Within SevenNet-0 (machine-learned potential), Mn6FeNi7 (P4/mmm, #123) (remark: doubtful: it relaxed to a cell whose proportions differ from the given one's by over 8%; without LO-TO splitting) is found to have a highest Γ-point phonon frequency of 239 cm⁻¹.
Hf2SnSiO8 (I-4m2, #119) was studied in DFT (LDA), where its B0 equals 227 GPa.
Within MACE-MPA-0 (machine-learned potential), Na3PtO2 (P4_2/mnm, #136) is found to have a heat of formation of -1.11 eV per atom.
Within GFN1-xTB (tight binding), ordered Si0.5Ge0.5C7 (Imm2, #44) (+3% (001) biaxial strain, out-of-plane dimension fixed) is found to have a strain energy of 33.48 meV/atom and an avg. in-plane stress (+ = tension) of 23.62 GPa.
SnSiO4 (P21/c) (-1.2% biaxial strain in the (001) plane) was studied in GLLB-SC, where its hole conductivity effective mass (directional harmonic mean) equals 1.591 mₑ.
SnZrNb2S8 (P3m1, #156) was studied in r2SCAN+D3(BJ)+SOC (remark: doubtful: it includes the strain energy of another functional's geometry), where its heat of formation equals -1.20 eV per atom.
CSi3 (P-4m2, #115) was studied in DFT (PBE) (remark: without LO-TO splitting), where its highest Γ-point phonon frequency equals 612 cm⁻¹.
ScGe2SbS5 (P3m1, #156) was studied in DFT (LDA), where its hole conductivity effective mass (directional harmonic mean) equals 1.092 mₑ, its GH equals 36.16 GPa, its modulus of elasticity (Hill average) equals 89.51 GPa, its stiffness matrix element C11 equals 122.2 GPa and its stiffness matrix element C12 equals 34.59 GPa.
Within optB86b-vdW, Ir2PtPdSi4 (Pm) is found to have a density of states N(E) averaged over approximately EF ± 0.2 eV of 0.172 states/eV per atom.
Within DFT (PBEsol), Al2B3N5 (C2, #5) is found to have a lattice parameter a of 8.591 Å, a cell length b of 3.959 Å, a c lattice constant of 6.076 Å, a crystallographic density Dx of 3.447 g/cm^3, an average nearest-neighbour interatomic distance of 1.641 Å and an angle between the a and c axes of the conventional cell of 133.2 °.
Within DFT (PBEsol), NbTiN2 (P4/mmm) (+2% biaxial strain in the (100) plane, other dimensions held) is found to have an average nearest-neighbour interatomic distance of 2.170 Å, a minimum first-shell coordination distance d_min of N of 2.170 Å and a longest N–neighbour distance in the first coordination sphere of 2.195 Å.
Within Stillinger-Weber (force field), ordered Cd0.5Hg0.5Te (P-4m2, #115) (uniaxial strain ∥ [100]: +2%, transverse dimensions constant) is found to have a lowest zone-centre optic mode frequency (negative when imaginary) of 63.24 cm⁻¹.
Within DFT (PBEsol), TiTaMo2 (Imm2, #44) (+3% (100) biaxial strain, out-of-plane dimension fixed) is found to have an average nearest-neighbour interatomic distance of 2.738 Å, a minimum first-shell coordination distance d_min of Mo of 2.693 Å and a longest Mo–neighbour distance in the first coordination sphere of 2.833 Å.
Al2PAs (Pmn21) (+1.6% biaxial strain in the (001) plane) was studied in PET-OMAD-S (machine-learned potential), where its strain energy equals 5.536 meV/atom and its avg. in-plane stress (+ = tension) equals 2.508 GPa.
SrCaZrTiO6 (I-4, #82) (-2% strain applied along the [100] axis) was studied in DFT (LDA), where its strain energy equals 3.376 meV/atom and its uniaxial stress (tension positive) equals -4.521 GPa.
Gd2O2Te (I4/mmm, #139) was studied in MACE-MPA-0+D3(BJ) (machine-learned potential) (remark: without LO-TO splitting), where its highest Γ-point phonon frequency equals 489 cm⁻¹.
Within DFT (r2SCAN), HfNb2Si6 (C222, #21) is found to have a density of states N(E) averaged over approximately EF ± 0.2 eV of 0.215 states/eV per atom.
NbSiC2 (P3m1, #156) was studied in MACE-MPA-0 (machine-learned potential), where its heat of formation equals 0.00 eV per atom.
Within DFT (PBE), GaAl (Pm-3m) is found to have a heat of formation of 0.08 eV per atom.
Within DFT (PBE), an isolated sheet of WS2 (uniaxial ΔL/L0 = +0.8% along the in-plane direction orthogonal to a shortest lattice vector) is found to have an EA of 3.93 eV.
Mg2HfGeO6 (R3, #146) was studied in AM05, where its average volume per atom equals 10.7 Å³/atom.
Within DFT (PBE), a sheet of SnSSe (remark: doubtful) is found to have an ionization potential (IP) of 6.61 eV.
Within PET-MAD-S 1.6 (machine-learned potential), ZrNbCN (R3m, #160) (+3% strain applied along the [11-20] axis) is found to have an average volume per atom of 12.0 Å³/atom.
Within DFT (PBEsol), CuInAl (Fmmm, #69) is found to have a density of states N(E) averaged over approximately EF ± 0.2 eV of 0.357 states/eV per atom.